{"formula": "SiCl3N(CH3)2(a) → SiCl2N(CH3)2(a) + Cl(a) on Ti5Si3(0001)-Si/Ti", "xc": "r2SCAN+rVV10//rev-vdW-DF2", "remark": "not checked against measurements; run without spin, with rev-vdW-DF2's change with spin added; the program warned about an electronic state", "ΔE_rxn (species adsorbed separately) [eV]": -4.13}
{"formula": "reaction TiCpCl3* → Ti(cyclo[CCHCHCHCH])Cl3* + H* on Al-terminated Al3Ti(110) precovered with 17.1 H per nm²", "case": "1.4 nm² cell", "xc": "harmonic transition-state theory on rev-vdW-DF2", "remark": "this method missed its lab check on clean surfaces' barriers; the layer rearranges into a higher form than its reference, and a lower one may exist; the surface itself rearranges; the search may have missed a lower arrangement of the layer; may be too fast, as any rise to the separated fragments isn't counted", "log10(k_f/s⁻¹) at 200 °C": 2.0, "log10(k_f/s⁻¹) at 300 °C": 3.9, "log10(k_f/s⁻¹) at 400 °C": 5.3}
{"formula": "m-zirconium(IV) oxide", "case": "Sr–N complex (Sr_Zr–N_O), in its lowest form at each charge", "xc": "DFT-r2SCAN", "remark": "the supercell may bias an open shell's anisotropy; not checked against measurements", "lowest diagonal component of the elastic dipole tensor in its principal axes, for charge state +2 and a Fermi level at the valence band edge (positive if it swells the crystal) [eV]": 14.0, "middle of the three eigenvalues of the elastic dipole P, charge state q = +2, Fermi level pinned at the VBM, P > 0 for expansion [eV]": 17.1, "highest principal component of the elastic dipole tensor, P_max (charge state +2, Fermi level at the valence band maximum, positive for expansion of the host) [eV]": 25.9}
{"formula": "4H-carborundum", "sg": "P63mc", "case": "pair made of vanadium incorporated on the Si sublattice and antisite C on the Si sublattice, 4H polytype, charge +1, Cs symmetry, atom: the defect's C, with 4 C as neighbours", "xc": "DFT-r2SCAN", "remark": "the defect has a further local mode, which wasn't calculated", "largest wavenumber from the one-atom partial Hessian (rest of the lattice frozen) [1/cm]": 693, "middle principal Einstein frequency of the atom with the rest of the lattice held fixed [1/cm]": 684, "lowest principal Einstein frequency of the atom with the rest of the lattice held fixed [1/cm]": 677}
{"formula": "Si vacancy holding 2 added H near the interface of SiO2 on Si0.75Ge0.25(001) with the in-plane lattice of Si", "case": "3.5 Å into the Si0.75Ge0.25 from interface 1", "xc": "HISS", "remark": "one site in one model; a nearby site is lower; a lower state of another sort isn't counted; includes a wider rearrangement of the stack; not checked against measurements", "passivation energy ΔE_pass w.r.t. molecular H2 at E_F − E_VBM = E_g/2 in Si0.75Ge0.25 (< 0 if exothermic) [eV]": -1.90}
{"formula": "C substituting for O, with H added, near the a-Al2O3/a-InGa3Zn2O8 interface", "case": "1.8 Å into the amorphous InGa3Zn2O8 from interface 1", "xc": "HISS", "remark": "one site in one model; includes a wider rearrangement of the stack; an unsure charge correction; not checked against measurements", "binding energy of H relative to a free H atom (positive if bound), charge state +2 before and after binding [eV]": 1.04}
{"formula": "La on the Hf sublattice at the (011) twin boundary of monoclinic HfO2", "case": "substituting for Hf 2.3 Å from the boundary plane, charge -1, one solute atom per 1.13 nm²", "xc": "DFT-r2SCAN", "remark": "not checked against measurements; no finite-size charge correction; the two grains differ in potential", "energy change on moving the solute from a substitutional site in bulk HfO2 to the segregation site [eV]": -0.91}
{"formula": "the aqueous half-reaction [TiCl3(H2O)3]⁺ + e⁻ ⇌ [TiCl3(H2O)3]", "xc": "ωB97M-V/SMD//B3LYP-D4 with no outer waters and a literature proton hydration energy", "remark": "this method missed its lab check; the method's mean absolute error on like measurements is 0.49 V", "standard potential E° vs. SHE [V]": 1.21}
{"formula": "Ir(111) (clean)", "case": "band of the rock of CH3 bonded to N (mixed with the antisymmetric N-C stretch of CH3 bonded to N; the 2nd highest in wavenumber of 3 such; 6 modes per cell) at the reacting site after the step Ti(NMe2)4 → Ti(NMe2)3* + NMe2*, 1.0 nm² cell", "xc": "rev-vdW-DF2", "remark": "such values missed their lab check in r2SCAN+rVV10; the product may have lower forms", "harmonic freq. (intensity-weighted avg.) [1/cm]": 1106}
{"formula": "BN", "sg": "F-43m", "case": "Co on B's site, charge +1, spin 1/2, about Cs symmetry, nucleus: Co with 4 N at 1.74 to 1.75 Å, part of the defect and with the most spin", "xc": "DFT-HSE06", "remark": "transition-metal guests' couplings missed their lab check; the orbital term is left out, and may be large", "one-third of the trace of the ⁵⁹Co hyperfine tensor [MHz]": -70.5, "⁵⁹Co anisotropic HFCC T (A_∥ = a_iso + 2T) [MHz]": -140}
{"formula": "clean anatase TiO2(101)", "case": "C atom (in C9H21O3Ti; bonded to H, O and 2 C; C-O 1.41 Å, C-C 1.52 Å) of the adsorbed product of the step Ti(OiPr)4 → Ti(OiPr)3* + OiPr*, coverage 0.86 per nm²", "xc": "r2SCAN on r2SCAN+rVV10 geometries", "remark": "the product may have lower forms", "ground-state QTAIM charge of C [e]": 0.55, "final-state Bader charge of C, including the core-hole charge [e]": -0.52, "Bader electron gain ΔN of the adsorbate in response to core ionization (overestimates the transferred charge)": 0.24}
{"formula": "Si0.5Ge0.5(100)-(2×1):H with one H per dimer atom", "case": "Mg atom (in C5H5Mg; bonded to 5 C, and to Si of the surface) of the adsorbed product of the step Si-H* + MgCp2 → Si-Mg(C5H5)* + CpH, coverage 0.82 per nm²", "xc": "r2SCAN ΔSCF on r2SCAN+rVV10 geometries", "remark": "its lab check passed, but had no case like this; one random arrangement of the alloy; its calibration, in a metal, may not carry over; the product may have lower forms", "Mg 2p3/2 binding energy (referenced to the vacuum level of the adsorbate-free surface, calibrated to one measured line) [eV]": 55.30}